HSE06 hybrid DFT gives Ti interstitial migration in zircon-type HfSiO<sub>4</sub> (path: the lowest for long-range travel along one line, charge +2) (remark: the supercell may bias an open shell's anisotropy; not checked against measurements) a slope of migration energy vs. tensile biaxial strain in the (001) plane of -82 meV/%, a lowest (signed) strain coefficient of the migration energy among orientations, under uniaxial tension along [100] of -44 meV/% and an upper limit over orientations of the slope of hopping barrier versus tensile strain, uniaxial loading along [100] of -34 meV/%.
HSE06 hybrid DFT gives vacancy-assisted diffusion of substitutional B on Si sites in 4H-SiC (path: the lowest for long-range travel within one plane, charge -2) (remark: a rival form or path lies close; the pair may not be bound; the supercell may bias an open shell's anisotropy; not checked against measurements) a slope of migration energy vs. tensile biaxial strain in the (001) plane of 63 meV/%, a lowest (signed) strain coefficient of the migration energy among orientations, under uniaxial tension along [100] of -30 meV/% and an upper limit over orientations of the slope of hopping barrier versus tensile strain, uniaxial loading along [100] of 135 meV/%.
HSE06 hybrid DFT gives Cr interstitial migration in baddeleyite-type HfO<sub>2</sub> (path: the lowest for long-range travel along one line, charge +3) (remark: a rival form or path lies close; the supercell may bias an open shell's anisotropy; not checked against measurements) a slope of migration energy vs. tensile biaxial strain in the (001) plane of -161 meV/% and a change in migration barrier per unit tensile strain, uniaxial stress along [100] of -36 meV/%.
r2SCAN meta-GGA predicts that Cr interstitial migration in quartz (SiO<sub>2</sub>) (P3<sub>2</sub>21, trigonal) (path: the lowest for long-range travel along one line, charge 0) (remark: a rival form or path lies close; the supercell may bias an open shell's anisotropy; not checked against measurements) has a slope of migration energy vs. tensile biaxial strain in the (001) plane of -21 meV/%, a lowest (signed) strain coefficient of the migration energy among orientations, under uniaxial tension along [100] of -14 meV/% and an upper limit over orientations of the slope of hopping barrier versus tensile strain, uniaxial loading along [100] of -1 meV/%.
r2SCAN meta-GGA gives N interstitial migration in rocksalt MgO (path: the lowest for long-range travel, charge +1) (remark: the supercell may bias an open shell's anisotropy; not checked against measurements) a rate of change of the diffusion barrier with equibiaxial tensile strain in the (001) plane, lowest value over orientations of -109 meV/%, a highest slope of migration energy vs. tensile biaxial strain in the (001) plane among hop orientations of 54 meV/%, a lowest (signed) strain coefficient of the migration energy among orientations, under uniaxial tension along [110] of -111 meV/% and an upper limit over orientations of the slope of hopping barrier versus tensile strain, uniaxial loading along [110] of 26 meV/%.
r2SCAN meta-GGA gives Ta interstitial migration in ordered Hf<sub>0.5</sub>Zr<sub>0.5</sub>O<sub>2</sub> (Pc, monoclinic) (an ordered alloy, path: the lowest for long-range travel along one line, charge +2) (remark: a rival form or path lies close; the supercell may bias an open shell's anisotropy; not checked against measurements) a slope of migration energy vs. tensile biaxial strain in the (001) plane of -55 meV/% and a change in migration barrier per unit tensile strain, uniaxial stress along [100] of -95 meV/%.
r2SCAN meta-GGA predicts that vacancy-assisted diffusion of substitutional Cu on Be sites in alpha-BeO (path: the lowest for long-range travel within one plane, charge -2) (remark: a rival form or path lies close; the supercell may bias an open shell's anisotropy; not checked against measurements) has a slope of migration energy vs. tensile biaxial strain in the (001) plane of -69 meV/%, a lowest (signed) strain coefficient of the migration energy among orientations, under uniaxial tension along [100] of -86 meV/% and an upper limit over orientations of the slope of hopping barrier versus tensile strain, uniaxial loading along [100] of 48 meV/%.
HSE06 hybrid DFT gives Co interstitial migration in rutile SnO<sub>2</sub> (P4<sub>2</sub>/mnm, tetragonal) (path: the lowest for long-range travel along one line, charge +2) (remark: the supercell may bias an open shell's anisotropy; not checked against measurements) a slope of migration energy vs. tensile biaxial strain in the (001) plane of -20 meV/% and a change in migration barrier per unit tensile strain, uniaxial stress along [100] of -4 meV/%.
DFT (PBEsol) gives W interstitial migration in wurtzite GaN (path: the lowest for long-range travel within one plane, charge +2) (remark: a rival form or path lies close; the supercell may bias an open shell's anisotropy; not checked against measurements) a slope of migration energy vs. tensile biaxial strain in the (001) plane of -134 meV/%, a lowest (signed) strain coefficient of the migration energy among orientations, under uniaxial tension along [100] of -72 meV/% and an upper limit over orientations of the slope of hopping barrier versus tensile strain, uniaxial loading along [100] of -27 meV/%.
r2SCAN meta-GGA predicts that Ni interstitial migration in monoclinic Ga<sub>2</sub>O<sub>3</sub> (path: the lowest for long-range travel along one line, charge +2) (remark: a rival form or path lies close; the supercell may bias an open shell's anisotropy; not checked against measurements) has a slope of migration energy vs. tensile biaxial strain in the (001) plane of -73 meV/% and a change in migration barrier per unit tensile strain, uniaxial stress along [100] of -43 meV/%.
r2SCAN meta-GGA predicts that Cu interstitial migration in rutile GeO<sub>2</sub> (P4<sub>2</sub>/mnm, tetragonal) (path: the lowest for long-range travel along one line, charge +2) (remark: the supercell may bias an open shell's anisotropy; not checked against measurements) has a slope of migration energy vs. tensile biaxial strain in the (001) plane of -26 meV/% and a change in migration barrier per unit tensile strain, uniaxial stress along [100] of -7 meV/%.
HSE06 hybrid DFT gives Ag migration by the interstitial mechanism in beta-Si3N4 (P63/m) (path: the lowest for long-range travel along one line, charge 0) (remark: the supercell may bias an open shell's anisotropy; not checked against measurements) a slope of migration energy vs. tensile biaxial strain in the (001) plane of -8 meV/% and a change in migration barrier per unit tensile strain, uniaxial stress along [100] of -2 meV/%.